First-principles data

| crystal | space group | case | theory | tensile surface stress averaged over directions [N/m] |
|---|---|---|---|---|
| RhSrTeO₆ | No. 163 | (101̄0) surface, Te (out of RhTe) termination above half a layer of O, half a layer of O, Rh (out of RhTe) and Sr₂O₄ | r2SCAN | 0.7 |
| YSr₅Se₆ | No. 12 | (101̄) surface, Se termination above Sr₅YSe₄ | r2SCAN+rVV10 | 0.8 |
| YbMo6Se8 | R-3 | (11-20) surface, ending in half a plane of Se over half a plane of Se and Mo | r2SCAN | 1.0 |
| half-Heusler BiNiSc | - | (100) surface, half a layer of Ni termination above ScBi | r2SCAN | 0.4 |